Computed values

Compound	Method	Remark	Reaction energy at infinite separation of the adsorbed species [eV]
reaction Ni(CH2CHCH2)(Cp)* + H* → Ni(CH2CHCH2)* + CpH* on Ni/Si-terminated NiSi(010) (axes b < a < c)	rev-vdW-DF2	this method puts whole depositions too far uphill	-1.82